Simulation summary

According to PBEsol, the band of the C-C stretch of CH3 bonded to C (mixed with the N-C stretch of CH2 bonded to C and N; the lower in wavenumber of 2 such; one mode per cell) at the reacting site after the step O-H* + (O)2Hf(NEtMe)2* → (O)3Hf(NEtMe)* + HNEtMe (earlier: Hf(NEtMe)4 binds at O-H and loses NEtMe as HNEtMe, then the grafted group loses NEtMe as HNEtMe to another O-H) on amorphous SiO2 surface carrying 4.1 × 10¹⁴ OH/cm² (1.5 nm² per periodic cell) (remark: not checked against measurements; one small patch, and a learned potential made the glass; the product may have lower forms) has an infrared intensity (per cell, field normal to the surface) of 34 km/mol.